First-principles data

crystal & case & theory & remark & result \\
\hline
Cu_5/H:Si(100)-(2×1), each dimer atom singly H-capped & energetically preferred flat adsorption geometry & r2SCAN+rVV10 & - & minimum Cu–Cu distance within the cluster 2.35 angstrom; minimum distance to surface H atoms 1.66 angstrom; qB(cluster) 0.02 e; Hirshfeld-partitioned net spin moment on the supported cluster 0.2 μ_B; binding energy of the cluster to the surface, relative to the free cluster in the same frozen geometry (positive if bound) 5.23 eV \\
2-atom Cu cluster on bare hexagonal La2O3(0001) & energetically preferred flat adsorption geometry & r2SCAN+rVV10 & - & minimum Cu–Cu distance within the cluster 2.22 angstrom; minimum distance to surface O atoms 1.94 angstrom; qB(cluster) -0.03 e; Hirshfeld-partitioned net spin moment on the supported cluster 0.0 μ_B; binding energy of the cluster to the surface, relative to the free cluster in the same frozen geometry (positive if bound) 2.24 eV \\
a 2-atom Cu cluster on TiN(111), with a full layer of O in the places of the next N & lowest heaped or upright form & r2SCAN+rVV10 & an idealized termination & minimum Cu–Cu distance within the cluster 2.19 angstrom; minimum distance to surface O atoms 1.86 angstrom; qB(cluster) 0.34 e; Hirshfeld-partitioned net spin moment on the supported cluster 0.3 μ_B; binding energy of the cluster to the surface, relative to the free cluster in the same frozen geometry (positive if bound) 1.38 eV \\
Cu 3-atom cluster on α-cristobalite SiO2(101) with 4.9 Cl per square nanometre & lowest in energy among the heaped or upright isomers & r2SCAN+rVV10 & - & minimum Cu–Cu distance within the cluster 2.25 angstrom; minimum distance to surface Cl atoms 2.25 angstrom; qB(cluster) 0.05 e; Hirshfeld-partitioned net spin moment on the supported cluster 0.7 μ_B; binding energy of the cluster to the surface, relative to the free cluster in the same frozen geometry (positive if bound) 1.29 eV \\
clean W-terminated WC(0001) surface with an adsorbed Cu_3 cluster & lowest in energy among the heaped or upright isomers & r2SCAN+rVV10 & the heaped form may be barely stable, or a saddle & minimum Cu–Cu distance within the cluster 2.32 angstrom; minimum distance to surface W atoms 2.44 angstrom; qB(cluster) -0.48 e; Hirshfeld-partitioned net spin moment on the supported cluster 0.0 μ_B; binding energy of the cluster to the surface, relative to the free cluster in the same frozen geometry (positive if bound) 6.35 eV \\
a 3-atom Cu cluster on θ-TaN(0001), with a full layer of NH in the places of the next N & lowest heaped or upright form & PBEsol & an idealized termination & minimum Cu–Cu distance within the cluster 2.29 angstrom; minimum distance to surface N atoms 1.94 angstrom; qB(cluster) 0.49 e; Hirshfeld-partitioned net spin moment on the supported cluster 0.0 μ_B; binding energy of the cluster to the surface, relative to the free cluster in the same frozen geometry (positive if bound) 3.00 eV \\
copper cluster containing 6 atoms, supported on ruthenium(0001) & lowest in energy among the heaped or upright isomers & r2SCAN+rVV10 & - & minimum Cu–Cu distance within the cluster 2.32 angstrom; minimum distance to surface Ru atoms 2.50 angstrom; qB(cluster) 0.16 e; Hirshfeld-partitioned net spin moment on the supported cluster 0.0 μ_B; binding energy of the cluster to the surface, relative to the free cluster in the same frozen geometry (positive if bound) 11.52 eV \\
a 4-atom Cu cluster on bare Ge(100), with buckled dimers (p(2×2)) & lowest heaped or upright form & r2SCAN+rVV10 & may include a change of the surface itself; an atom lies within the surface & minimum Cu–Cu distance within the cluster 2.42 angstrom; minimum distance to surface Ge atoms 2.34 angstrom; qB(cluster) 0.30 e; Hirshfeld-partitioned net spin moment on the supported cluster 0.0 μ_B; binding energy of the cluster to the surface, relative to the free cluster in the same frozen geometry (positive if bound) 8.43 eV \\
Cu_5 cluster on monolayer WSe2 & energetically preferred flat adsorption geometry & r2SCAN+rVV10 & the flat form isn't level & minimum Cu–Cu distance within the cluster 2.34 angstrom; minimum distance to surface Se atoms 2.38 angstrom; qB(cluster) 0.33 e; Hirshfeld-partitioned net spin moment on the supported cluster 0.6 μ_B; binding energy of the cluster to the surface, relative to the free cluster in the same frozen geometry (positive if bound) 2.68 eV \\
a 4-atom Cu cluster on bare Si0.5Ge0.5(100), with buckled dimers (p(2×2)) & lowest heaped or upright form & r2SCAN+rVV10 & an atom lies within the surface & minimum Cu–Cu distance within the cluster 2.38 angstrom; minimum distance to surface Si atoms 2.28 angstrom; qB(cluster) 0.05 e; Hirshfeld-partitioned net spin moment on the supported cluster 0.0 μ_B; binding energy of the cluster to the surface, relative to the free cluster in the same frozen geometry (positive if bound) 8.45 eV \\